Computed values

Cd$_{2}$SiS$_{4}$ in I$\bar{4}$2m, No. 121 / r²SCAN+rVV10 / enthalpy of formation -0.79 eV atom⁻¹
CeNBr in P4/nmm, No. 129 / HSE06+D3 / enthalpy of formation -1.85 eV atom⁻¹
SrMg$_{7}$Hg$_{8}$Cd$_{16}$Se$_{32}$ in P$\bar{4}$2m, No. 111 / HSEsol / enthalpy of formation -0.80 eV atom⁻¹
In$_{4}$S$_{5}$ in C2/m, No. 12 / DFT-r2SCAN / enthalpy of formation -0.70 eV atom⁻¹
Na$_{4}$SnSe$_{4}$ in P$\bar{4}$2$_{1}$c, No. 114 / DFT-r2SCAN / enthalpy of formation -1.10 eV atom⁻¹
Sc$_{2}$SbS in R$\bar{3}$m, No. 166 / DFT-PBEsol / enthalpy of formation -1.46 eV atom⁻¹
Bi$_{3}$InTe$_{6}$ in R3m, No. 160 / r²SCAN+rVV10 / enthalpy of formation -0.29 eV atom⁻¹
MgCdGe$_{2}$As$_{4}$ in I$\bar{4}$, No. 82 / r²SCAN+rVV10 / enthalpy of formation -0.24 eV atom⁻¹
TaZn$_{7}$Ge$_{8}$As$_{12}$P$_{4}$ in P1, No. 1 / DFT-r2SCAN / enthalpy of formation -0.17 eV atom⁻¹
Zr$_{2}$CdN in Cmcm, No. 63 / DFT-r2SCAN / enthalpy of formation -1.09 eV atom⁻¹
Ba15SnTe8O40 in P1 / r²SCANh / enthalpy of formation -2.20 eV atom⁻¹
Nb$_{4}$MoSb$_{4}$ in I4/m, No. 87 / DFT-r2SCAN / enthalpy of formation -0.30 eV atom⁻¹
RhBi$_{3}$ in Pnma, No. 62 / r²SCAN+rVV10 / enthalpy of formation -0.13 eV atom⁻¹
Ti$_{12}$Ga$_{3}$Ge in Pmmm, No. 47 / DFT-r2SCAN / enthalpy of formation -0.36 eV atom⁻¹
TaBeB in P6$_{3}$/mmc, No. 194 / DFT-r2SCAN / enthalpy of formation -0.71 eV atom⁻¹
Ba$_{3}$Ag$_{2}$S$_{4}$ in C2/c, No. 15 / DFT-r2SCAN / enthalpy of formation -1.64 eV atom⁻¹
SrCu in P6$_{3}$/mmc, No. 194 / r²SCAN+rVV10 / enthalpy of formation -0.05 eV atom⁻¹
silver bismuth ruthenium fluoride (Ag8Bi7RuF32) in #139 / r²SCAN0 / enthalpy of formation -2.10 eV atom⁻¹
MgRuGe in P4/nmm / DFT-r2SCAN / enthalpy of formation -0.37 eV atom⁻¹
Ir$_{3}$Se$_{8}$ in R$\bar{3}$, No. 148 / DFT-r2SCAN / enthalpy of formation -0.35 eV atom⁻¹
cubic LaTiO3 in Pm-3m / DFT-r2SCAN / enthalpy of formation -3.49 eV atom⁻¹
Ca$_{7}$MnSn$_{4}$Se$_{16}$ in C2/m, No. 12 / HSEsol / enthalpy of formation -1.33 eV atom⁻¹
TlTaS$_{3}$ in Pnma, No. 62 / DFT-r2SCAN / enthalpy of formation -0.96 eV atom⁻¹
CuSbSe in Pnma, No. 62 / DFT-r2SCAN / enthalpy of formation -0.17 eV atom⁻¹